Simulation summary

With DFT (PBEsol), we obtain for the (110) facet of Mn2CrC (Cmcm) (12.6-Å-thick slab) (remark: doubtful) an E_surf of 3.96 J m-2. With PET-OMat-S (machine-learned potential), we obtain for the (101) facet of Ni2CoV3 (P4/mmm) (9.8-Å-thick slab) an E_surf of 2.81 J m-2. Calculations on the (001) facet of TiZr2O6 (P4_2/mnm) (14.1-Å-thick slab) with DFT-LDA (remark: doubtful: it includes the strain energy of another functional's geometry) yield an E_surf of 2.17 J m-2. With SevenNet-l3i5 (machine-learned potential), we obtain for the (010) facet of GaO (Immm) (7.9-Å-thick slab) an E_surf of 0.31 J m-2. With HSE06 hybrid DFT, we obtain for the (100) surface of CrRu3 (Pmmn) (8.4 Å film) (remark: doubtful: it includes the strain energy of another functional's geometry) an E_surf of 2.59 J m-2. With HISS, we obtain for the (001) facet of IrScO4 (P2_1/c) (10.5-Å-thick slab) (remark: doubtful: it includes the strain energy of another functional's geometry) an E_surf of 1.33 J m-2. With r2SCAN+SOC, we obtain for the (110) surface of MgZrPdAg (F-43m) (13.9 Å film) an E_surf of 1.31 J m-2. Calculations on the (001) facet of Ga2NiSc (Cmcm) (9.6-Å-thick slab) with vdW-DF2 (remark: doubtful: it includes the strain energy of another functional's geometry) yield an E_surf of 1.14 J m-2. With PET-OMAD-S (machine-learned potential), we obtain for the (001) facet of Sn2AuLi2 (I4_1/amd) (9.8-Å-thick slab) an E_surf of 0.89 J m-2. Calculations on the (100) facet of InPtRhHf (I-4m2) (6.3-Å-thick slab) with MACE-MPA-0 (machine-learned potential) yield an E_surf of 1.38 J m-2. With r2SCAN meta-GGA, we obtain for the (100) facet of Ru2Si (C2/m) (19.4-Å-thick slab) an E_surf of 2.83 J m-2. With HSE06 hybrid DFT, we obtain for the (11-20) facet of Al4NiPtRu2 (R-3m) (6.3-Å-thick slab) (remark: doubtful: it includes the strain energy of another functional's geometry) an E_surf of 2.08 J m-2.